Task: estimate the r²SCAN+rVV10 result for α-PbO2-type TiO2 with 1 Zn for Ti and 2 Ta for Ti in 8 formula units (lowest arrangement found, stress-free, space group C2) (remark: not checked against measurements; the α-PbO2-type cell's phonons weren't tested).
Answer: smallest of the lattice parameters a, b and c 4.601 Å, second-largest lattice parameter 4.943 Å, largest unit cell length 5.573 Å, formula-unit volume 31.68 Å^3 and Δr_max from ideal atomic positions 0.12 Å

Q: What does r²SCAN+rVV10 give for (Ga, P) co-doped anatase TiO₂ (1 Ga_Ti + 1 P_Ti in 8 f.u.) (lowest arrangement found, stress-free, space group P1) (remark: not checked against measurements)?
A: The smallest of the lattice parameters a, b and c is 3.661 Å, the second-largest lattice parameter is 3.793 Å, the largest unit cell length is 9.992 Å, the formula-unit volume is 34.68 Å^3 and the Δr_max from ideal atomic positions is 0.69 Å.

Task: estimate the r²SCAN+rVV10 result for (N, F) co-doped anatase TiO₂ (1 N_O + 1 F_O in 8 f.u.) (lowest arrangement found, stress-free, space group Cmm2) (remark: not checked against measurements).
Answer: smallest of the lattice parameters a, b and c 3.780 Å, second-largest lattice parameter 3.809 Å, largest unit cell length 9.530 Å, formula-unit volume 34.30 Å^3 and Δr_max from ideal atomic positions 0.13 Å

Q: What does r²SCAN+rVV10 give for (In, Ta) co-doped anatase TiO₂ (1 In_Ti + 1 Ta_Ti in 8 f.u.) (lowest arrangement found, stress-free, space group P-42m) (remark: not checked against measurements)?
A: The smallest of the lattice parameters a, b and c is 3.813 Å, the second-largest lattice parameter is 3.813 Å, the largest unit cell length is 9.832 Å, the formula-unit volume is 35.74 Å^3 and the Δr_max from ideal atomic positions is 0.18 Å.